Calculated properties

r2SCAN run on cubic ThRh3B (Pm-3m) finished: magnetic moment = 0.00 μ_B/atom